First-principles data

SevenNet-l3i5 (machine-learned potential) predicts that ordered In0.5Sc0.5N (#187) has a total energy minus that of the P-3m1 configuration in which 50% of pairs are unlike of 29.49 meV atom⁻¹.

r2SCAN+SOC predicts that InSnCu2 (P-3m1) (P-3m1 order with 25% unlike pairs) (remark: doubtful: it includes the strain energy of another functional's geometry) has a total energy minus that of the P-3m1 configuration in which 50% of pairs are unlike of 5.749 meV atom⁻¹.